With r²SCAN shifted to the HSE06 gap, we obtain for Ag₄MgO₆ (silver magnesium oxide) in R-3m, No. 166 a static refractive index n(0) of 2.65, an optical dielectric constant of 7.03, a n(589 nm) of 2.15, a birefringence Δn at long wavelengths of 0.690, a birefringence value (Δn) at λ = 589 nm of 0.384 and a lowest photon energy with direct absorption coefficient α_dir ≥ 1 μm⁻¹ of 1.28 eV.
With r²SCAN shifted to the HSE06 gap, we obtain for Rb4MoF10 in Cm a static refractive index n(0) of 1.52, an optical dielectric constant of 2.31, a n(589 nm) of 1.55, a birefringence Δn at long wavelengths of 0.025, a birefringence value (Δn) at λ = 589 nm of 0.044 and a lowest photon energy with direct absorption coefficient α_dir ≥ 1 μm⁻¹ of 2.58 eV.
With r²SCAN+rVV10 shifted to the HSE06 gap, we obtain for Tl2SeS2 in Cmc21 a static refractive index n(0) of 3.00, an optical dielectric constant of 9.02, a n(589 nm) of 3.49, a birefringence Δn at long wavelengths of 0.304, a birefringence value (Δn) at λ = 589 nm of 0.551 and a lowest photon energy with direct absorption coefficient α_dir ≥ 1 μm⁻¹ of 1.48 eV.
Calculations on K₂TlScF₆ (potassium thallium scandium fluoride) in R-3, No. 148 with r²SCAN shifted to the HSE06 gap yield a static refractive index n(0) of 1.54, an optical dielectric constant of 2.38, a n(589 nm) of 1.56, a birefringence Δn at long wavelengths of 0.002, a birefringence value (Δn) at λ = 589 nm of 0.003 and a constringence of 44.
Calculations on ClF₄NO in I4cm, No. 108 with r²SCAN+rVV10 shifted to the HSE06 gap yield a static refractive index n(0) of 1.77, an optical dielectric constant of 3.12, a n(589 nm) of 1.82, a birefringence Δn at long wavelengths of 0.161, a birefringence value (Δn) at λ = 589 nm of 0.161 and a constringence of 20.
Calculations on KLiMgS2 in C2/m with r²SCAN shifted to the HSE06 gap yield a static refractive index n(0) of 1.86, an optical dielectric constant of 3.47, a n(589 nm) of 1.92, a birefringence Δn at long wavelengths of 0.007, a birefringence value (Δn) at λ = 589 nm of 0.008 and a constringence of 23.
With r²SCAN+rVV10 shifted to the HSE06 gap, we obtain for C16H18N2O in P-1 a static refractive index n(0) of 1.73, an optical dielectric constant of 2.98, a n(589 nm) of 1.77, a birefringence Δn at long wavelengths of 0.235, a birefringence value (Δn) at λ = 589 nm of 0.268 and a constringence of 23.
Calculations on RbAgPuCl₆ (rubidium silver plutonium chloride) in P-31c, No. 163 with r²SCAN+rVV10 shifted to the HSE06 gap yield a static refractive index n(0) of 1.78, an optical dielectric constant of 3.15, a n(589 nm) of 1.90, a birefringence Δn at long wavelengths of 0.101, a birefringence value (Δn) at λ = 589 nm of 0.325 and a lowest photon energy with direct absorption coefficient α_dir ≥ 1 μm⁻¹ of 1.85 eV.
With r²SCAN shifted to the HSE06 gap, we obtain for Gd₄N₂Se₃ in C2/m, No. 12 a static refractive index n(0) of 2.53, an optical dielectric constant of 6.40, a n(589 nm) of 2.72, a birefringence Δn at long wavelengths of 0.065, a birefringence value (Δn) at λ = 589 nm of 0.105 and a lowest photon energy with direct absorption coefficient α_dir ≥ 1 μm⁻¹ of 2.85 eV.
Calculations on CsSrPuCl6 in P-31c with r²SCAN+rVV10 shifted to the HSE06 gap yield a static refractive index n(0) of 1.56, an optical dielectric constant of 2.43, a n(589 nm) of 1.58, a birefringence Δn at long wavelengths of 0.018, a birefringence value (Δn) at λ = 589 nm of 0.019 and a constringence of 56.
With r²SCAN+rVV10 shifted to the HSE06 gap, we obtain for TlScIn2Cl6 in R-3 a static refractive index n(0) of 2.05, an optical dielectric constant of 4.21, a n(589 nm) of 2.15, a birefringence Δn at long wavelengths of 0.051, a birefringence value (Δn) at λ = 589 nm of 0.077 and a constringence of 15.
With r²SCAN+rVV10 shifted to the HSE06 gap, we obtain for Al₂SSe₂ in Imm2, No. 44 a static refractive index n(0) of 2.28, an optical dielectric constant of 5.18, a n(589 nm) of 2.37, a birefringence Δn at long wavelengths of 0.013, a birefringence value (Δn) at λ = 589 nm of 0.013 and a constringence of 20.